{"formula": "LaMgSi", "sg": "I4/mmm, #139", "xc": "r2SCAN", "dNN(Mg–Si) [Å]": 2.95, "dNN(La–Si) [Å]": 3.13}
{"formula": "dimanganese arsenide (Mn2As)", "sg": "Pnma, #62", "xc": "r2SCAN", "dNN(Mn–As) [Å]": 2.44}
{"formula": "Y12Al7As", "sg": "I4/mcm, #140", "xc": "r2SCAN", "first-neighbor distance r(Al–Al) [Å]": 2.76, "dNN(Y–Al) [Å]": 3.00, "dNN(Y–As) [Å]": 3.02}
{"formula": "GeIrSe", "sg": "P21", "xc": "r2SCAN", "dNN(Ge–Ir) [Å]": 2.40, "dNN(Ir–Se) [Å]": 2.45}